DFT results

compound	system	theory	remark	result
AbbA–CaaC–AccA–CaaC-stacked 4L GaSe	sites lettered from the bottom, anions in capitals	rev-vdW-DF2	not checked against measurements; sensitive to the choice of valence shells	interlayer binding energy (per interface) 15.53 meV/Å²
ML SnSe2 atop polar ML CuBiP2Se6	√3×√3 on 1×1 cells, rotated by 30°, the polar layer strained to fit, the polar layer's dipole away from SnSe2, which lies on its side without the Cu	optB86b-vdW	not checked against measurements; sensitive to the choice of valence shells	interlayer binding energy 20.76 meV/Å²; interlayer spacing between the facing atomic planes 3.030 Å
bilayer of GaSe-type Ga2SSe (S-Ga-Ga-Se from the bottom) on GaSe sliding from AbbA BaaB to AbbA CbbC stacking	sites lettered from the bottom, anions in capitals, strained to a common lattice	optB86b-vdW	not checked against measurements; sensitive to the choice of valence shells	interlayer binding energy (in AbbA CbbC stacking) 18.76 meV/Å²; sliding barrier (out of AbbA CbbC stacking) 16.30 meV per unit cell; sliding barrier per area (out of AbbA CbbC stacking) 1.356 meV/Å²; sliding barrier (out of AbbA BaaB stacking) 12.92 meV per unit cell; peak interlayer shear stress (out of AbbA CbbC stacking) 317 MPa
3-layer stack of α-In2Se3-type Ga2Se3 (fourfold side down) in AbBcA BaAcB AbBcA stacking	sites lettered from the bottom, anions in capitals	rev-vdW-DF2	not checked against measurements; rough, as the gap is nearly or fully closed; sensitive to the choice of valence shells	interlayer binding energy (per interface) 17.42 meV/Å²
GaSe-like GaTe monolayer supported by a monolayer of polar α-phase In2Se3	1×1 on 1×1 cells, the polar layer strained to fit, the polar layer's dipole towards GaSe-type GaTe, which lies on its fourfold side	rev-vdW-DF2	not checked against measurements; sensitive to the choice of valence shells	interlayer binding energy 16.52 meV/Å²; interlayer spacing between the facing atomic planes 3.120 Å
ZrSSe/ZrS2 heterobilayer (ZrSSe on top, ordered S-Zr-Se from the bottom) under interlayer sliding from AbC AcB to AbC BaC stacking	sites lettered from the bottom, anions in capitals, strained to a common lattice	r2SCAN+rVV10	not checked against measurements	interlayer binding energy (in AbC BaC stacking) 15.96 meV/Å²; sliding barrier (out of AbC BaC stacking) 12.47 meV per unit cell; sliding barrier per area (out of AbC BaC stacking) 1.049 meV/Å²; sliding barrier (out of AbC AcB stacking) 11.65 meV per unit cell; peak interlayer shear stress (out of AbC BaC stacking) 243 MPa
a parallel bilayer of BN sliding from Ab Bc to Ab Ca stacking	at -1% biaxial strain, sites lettered from the bottom, anions in capitals	optB86b-vdW	not checked against measurements; this method probably binds layers somewhat too strongly	interlayer binding energy 24.36 meV/Å²; sliding barrier 4.22 meV per unit cell; sliding barrier per area 0.788 meV/Å²
AbC AbC → AbC BcA sliding path of parallel bilayer MgCl2	sites lettered from the bottom, anions in capitals	r2SCAN+rVV10	not checked against measurements	interlayer binding energy (in AbC BcA stacking) 10.95 meV/Å²; sliding barrier (out of AbC BcA stacking) 9.81 meV per unit cell; sliding barrier per area (out of AbC BcA stacking) 0.868 meV/Å²; sliding barrier (out of AbC AbC stacking) 9.54 meV per unit cell; peak interlayer shear stress (out of AbC BcA stacking) 208 MPa